Calculated properties

harmonic transition-state theory on optB88-vdW//rev-vdW-DF2 run on Cp–SiH bond breaking, cyclo[CH(SiH)CHCHCHCH]* → (Cp)* + SiH*, on Mo/Si-terminated tetragonal MoSi₂ (110) (remark: the same calculation in rev-vdW-DF2 missed its lab check on barriers) finished: log10(kf/s⁻¹) at 200 °C = 6.7, log10(kf/s⁻¹) at 300 °C = 8.0, log10(kf/s⁻¹) at 400 °C = 8.9, log10(k_rev/s⁻¹) at 300 °C, per site at unit coverages = 8.0
r2SCAN+rVV10 run on α-cristobalite SiO2(101) with 4.9 single silanols per nm², reaction Si-O-H* + SiH(NMe2)3 → Si-O-SiH(NMe2)2* + HNMe2 (next cycle's ligand exchange; following O-H* + SiCl4 → O-SiCl3* + HCl and then O-SiCl3* + H2O → O-SiCl2(OH)* + HCl and then O-SiCl2(OH)* + H2O → O-SiCl(OH)2* + HCl and then O-SiCl(OH)2* + H2O → O-Si(OH)3* + HCl; the grafted Si is bonded to one O of the surface), 1.63 nm² cell finished: ZPE contribution to Ea (from the adsorbed state) = 0.02 eV, ΔZPE (separated reactants → transition state) = 0.05 eV, ΔZPE_ads (pre-reaction state) = 0.03 eV, vibrational zero-point energy of the separated products relative to the separated reactants = -0.01 eV
DFT (r2SCAN) run on amorphous InGaO_x (In/Ga = 1/5), O atom (bonded to 2 In and 2 Ga; to 1 In and 2 Ga without the defect; 1.89 Å from the defect) at an O vacancy (charge +2; the missing O was bonded to 1 In and 2 Ga; nearest metals In at 1.9 Å, Ga at 2.0 Å, Ga at 2.6 Å, Ga at 2.7 Å and In at 3.3 Å) (remark: such values missed their lab check; a learned potential made the glass; includes a lasting rearrangement of the glass) finished: C_Q (e²qQ/h) of ¹⁷O = 3.06 MHz, quadrupole asymmetry parameter η = 0.19
DFT (r2SCAN) run on Ru at the coincidence interface of Mo(110) with Ru(0001), solute on the most compressed Mo site, 1 solute per 1.05 nm², 15:16 surface-cell match, 24.7° rotation, Ru strained 3% and 0.9% (remark: not checked against measurements; an idealized interface, with no sites tried inside the Ru) finished: E_seg relative to a substitutional site in bulk Mo (negative if bound) = -0.38 eV